TaNbC [P3m1] by DFT (PBEsol) => electron-phonon resistivity at 300 K 21 μΩ cm
hexagonal TiWN2 [P-6m2, No. 187] by DFT (PBEsol) (remark: doubtful) => electron-phonon resistivity at 300 K 30 μΩ cm
TaW7 [Im-3m] by DFT (PBEsol) => electron-phonon resistivity at 300 K 4 μΩ cm
α-Ta2C [P-3m1, No. 164], -1.2% biaxial strain in the (0001) plane by r2SCAN meta-GGA => electron-phonon resistivity at 300 K 14 μΩ cm; vs experiment: unstrained Ta2C (P-3m1): resistivity = 49 μΩ cm (293 K)